Computed values

Within r²SCAN, the neutral In vacancy (V_In) (site 2 of 2) in Ag1 Au15 In4 (P4/mmm) (periodic cell with 40 atoms) is found to have a density of states within about 0.4 eV of the Fermi energy of 0.319 states/eV per atom.

Within r2SCAN+SOC, Hf2RuGe2 (P4/mbm) is found to have a density of states within about 0.4 eV of the Fermi energy of 0.352 states/eV per atom.

Within optB88-vdW, S5 Sc6 (C2/m) is found to have a density of states within about 0.4 eV of the Fermi energy of 0.533 states/eV per atom.

Neutral interstitial N (N_i) in Ge3 Mn10 Si3 (P-62m) (periodic cell with 32 atoms) was studied in GGA-PBEsol, where its density of states within about 0.4 eV of the Fermi energy equals 0.856 states/eV per atom, its spin polarization around the Fermi energy equals 1.45 %, its net spin magnetic moment per cell equals 43.42 μ_B and its max. atomic spin moment m_s equals 2.698 μ_B.

Ag1 Mo1 Pt2 (P4/mmm) was studied in HSE12s, where its density of states within about 0.4 eV of the Fermi energy equals 0.465 states/eV per atom.

Within HISS, a substitutional W impurity at the Hf site (W_Hf) (next to 6 C) in C1 Hf1 N1 Zr1 (P3m1) (substitution level 1/8) is found to have a density of states within about 0.4 eV of the Fermi energy of 0.234 states/eV per atom.

Within MS-PBEl, C1 Zr2 (P-3m1) is found to have a density of states within about 0.4 eV of the Fermi energy of 0.765 states/eV per atom.

The neutral Ru vacancy (V_Ru) in Cl5 I1 Ru2 (Amm2) (periodic cell with 32 atoms) was studied in r2SCAN+SOC, where its density of states within about 0.4 eV of the Fermi energy equals 0.769 states/eV per atom.

Within rev-vdW-DF2, Al1 Ge1 La1 (P-6m2) is found to have a density of states within about 0.4 eV of the Fermi energy of 0.265 states/eV per atom.

Within HSE, neutral interstitial O (O_i) in Ba2 Ga7 In1 (P-4m2) (periodic cell with 30 atoms) is found to have a density of states within about 0.4 eV of the Fermi energy of 0.216 states/eV per atom.

Within r²SCAN, a substitutional Sb impurity at the Sn site (Sb_Sn) (site 2 of 4) in S6 Se4 Sn4 Ta1 (P3m1) (substitution level 1/12) is found to have a density of states within about 0.4 eV of the Fermi energy of 0.203 states/eV per atom.

A substitutional Sn impurity at the Sb site (Sn_Sb) (site 5 of 5) in As3 Ga8 Sb5 (P1) (substitution level 1/10) was studied in HSE, where its density of states within about 0.4 eV of the Fermi energy equals 0.101 states/eV per atom.

Cu2ZnAlTe4 (Fmm2) was studied in r2SCAN-L, where its density of states within about 0.4 eV of the Fermi energy equals 0.469 states/eV per atom.

Within r2SCAN+D3(BJ), a substitutional Mg impurity at the Ag site (Mg_Ag) in a sheet of Ag2 Br6 Tc1 (substitution level 1/8) is found to have a density of states within about 0.4 eV of the Fermi energy of 0.822 states/eV per atom.

Within PBEsol+D3(BJ), La4 Sn3 (I-43d) is found to have a density of states within about 0.4 eV of the Fermi energy of 0.701 states/eV per atom.

Within DFT-LDA, P1 Pd3 Pt1 (C2/m) is found to have a density of states within about 0.4 eV of the Fermi energy of 0.484 states/eV per atom.

Au substituting for Pd in L12 FePd3 (Pm-3m) (1 in 24) was studied in WC, where its density of states within about 0.4 eV of the Fermi energy equals 1.027 states/eV per atom, its spin polarization around the Fermi energy equals -53.21 % and its max. atomic spin moment m_s equals 3.261 μ_B.

Within GGA-PBEsol, a neutral Au-on-Sb antisite (Au_Sb) (10-fold site) in Au7 Sb3 (P-1) (periodic cell with 30 atoms) is found to have a density of states within about 0.4 eV of the Fermi energy of 0.386 states/eV per atom.

Within LAK, a neutral Ge-on-Al antisite (Ge_Al) (4-fold site) in Ag1 Al4 Ge2 La1 (R-3m) (periodic cell with 32 atoms) is found to have a density of states within about 0.4 eV of the Fermi energy of 0.270 states/eV per atom.

Within r²SCAN, a substitutional In impurity at the Pd site (In_Pd) in Ag1 Pd2 Y4 (R-3m) (substitution level 1/8) is found to have a density of states within about 0.4 eV of the Fermi energy of 0.723 states/eV per atom.

A substitutional In impurity at the Si site (In_Si) in O7 Si2 V2 (C2/m) (substitution level 1/6) was studied in GGA-PBEsol, where its density of states within about 0.4 eV of the Fermi energy equals 0.313 states/eV per atom, its spin polarization around the Fermi energy equals 99.12 %, its net spin magnetic moment per cell equals 11 μ_B and its max. atomic spin moment m_s equals 1.561 μ_B.

In2Al2NAs3 (Amm2) was studied in HSE, where its density of states within about 0.4 eV of the Fermi energy equals 0.101 states/eV per atom.

The neutral Yb vacancy (V_Yb) in Hg1 Yb1 (Pm-3m) (periodic cell with 32 atoms) was studied in r²SCAN (remark: doubtful: the average over energy may be far from the value at the Fermi level itself, and can even change the other way), where its density of states within about 0.4 eV of the Fermi energy equals 5.154 states/eV per atom.

Within optB86b-vdW, a substitutional Ga impurity at the Al site (Ga_Al) in Al1 Bi1 La6 (P4/mmm) (substitution level 1/4) is found to have a density of states within about 0.4 eV of the Fermi energy of 1.265 states/eV per atom.

Within GGA-PBEsol, a neutral Ti vacancy in Ti2C (Fd-3m) (24-atom cell) is found to have a density of states within about 0.4 eV of the Fermi energy of 0.705 states/eV per atom.

Te substituting for Se in Sc5SeS4 (R-3m) (1 in 4) was studied in r2SCAN+SOC, where its density of states within about 0.4 eV of the Fermi energy equals 0.529 states/eV per atom.

Within GGA-PBEsol, Ca5 Ga2 Mg1 (Fmmm) is found to have a density of states within about 0.4 eV of the Fermi energy of 0.897 states/eV per atom.

A neutral O self-interstitial (O_i) in O2 U1 (Fm-3m) (periodic cell with 24 atoms) was studied in LDA+U (remark: doubtful), where its density of states within about 0.4 eV of the Fermi energy equals 0.597 states/eV per atom and its spin polarization around the Fermi energy equals 100 %.

A substitutional Pb impurity at the Mg site (Pb_Mg) in Mg1 Sn1 Ti2 (P4/mmm) (substitution level 1/8) was studied in r2SCAN+rVV10, where its density of states within about 0.4 eV of the Fermi energy equals 0.862 states/eV per atom.

Within GGA-PBEsol, the neutral Ag vacancy (V_Ag) (site 2 of 3) in Ag3 Cu1 (P4/nmm) (periodic cell with 32 atoms) is found to have a density of states within about 0.4 eV of the Fermi energy of 0.289 states/eV per atom.

Within r2SCAN+SOC, a substitutional Zr impurity at the Ti site (Zr_Ti) in Ni3 Si4 Ti2 (P-3m1) (substitution level 1/8) is found to have a density of states within about 0.4 eV of the Fermi energy of 0.387 states/eV per atom.

Within GAM, Al3 Nb1 Ti2 (Cmmm) is found to have a density of states within about 0.4 eV of the Fermi energy of 0.705 states/eV per atom.